First-principles data

amorphous In-Ga oxide (In:Ga = 1:2), O atom (neighbours Ga at 1.88 Å (which has 4 O), Ga at 1.96 Å (5 O), Ga at 2.03 Å (5 O), In at 2.33 Å (6 O)), defect-free, quenched sample 3, 1 eV broadening, energy scale calibrated to ZnO's measured peak; LAK with a full core hole on r2SCAN geometries (remark: not checked against measurements; a learned potential made the glass); peak cross-section of the O K-edge absorption (1st of 3 peaks): 1.79 Mb; peak cross-section of the O K-edge absorption (2nd of 3 peaks): 0.75 Mb; peak cross-section of the O K-edge absorption (3rd of 3 peaks): 0.45 Mb
amorphous InGaZnO4 with a low mass density of 4.75 g cm⁻³, O atom (neighbours Ga at 1.90 Å (which has 4 O), In at 2.02 Å (4 O), In at 2.07 Å (5 O)), undefected host, quenched structure no. 8, broadening width 1 eV, energies corrected to reproduce the experimental peak in ZnO; LAK with a full core hole on r2SCAN geometries (remark: not checked against measurements; a learned potential made the glass); peak cross-section of the O K-edge absorption (1st of 4 peaks): 0.84 Mb; peak cross-section of the O K-edge absorption (2nd of 4 peaks): 0.90 Mb; peak cross-section of the O K-edge absorption (3rd of 4 peaks): 0.47 Mb; peak cross-section of the O K-edge absorption (4th of 4 peaks): 0.48 Mb
amorphous 1:2:1 indium-gallium-zinc oxide, O atom (of a hydroxyl; neighbours Ga at 1.87 Å (which has 4 O), Ga at 1.89 Å (5 O); H at 1.016 Å; 1.02 Å from the defect) at interstitial H (charge +1; as a hydroxyl; nearest metals Ga at 2.3 Å, Ga at 2.6 Å, In at 2.7 Å, Ga at 2.8 Å and In at 3.0 Å), broadening = 1 eV, energy calibrated to expt. ZnO peak; r2SCAN with a full core hole (remark: not checked against measurements; a learned potential made the glass); peak cross-section of the O K-edge absorption (1st of 2 peaks): 1.42 Mb; peak cross-section of the O K-edge absorption (2nd of 2 peaks): 0.39 Mb
amorphous ternary oxide containing indium and zinc in a mole ratio of 1 to 2, O atom (neighbours Zn at 2.00 Å (which has 4 O), Zn at 2.03 Å (5 O), In at 2.13 Å (5 O), In at 2.19 Å (5 O)), undefected host, quenched structure no. 3, broadening width 1 eV, energies corrected to reproduce the experimental peak in ZnO; r2SCAN with half a core hole (remark: not checked against measurements; a learned potential made the glass); peak cross-section of the O K-edge absorption (1st of 3 peaks): 1.17 Mb; peak cross-section of the O K-edge absorption (2nd of 3 peaks): 0.94 Mb; peak cross-section of the O K-edge absorption (3rd of 3 peaks): 0.51 Mb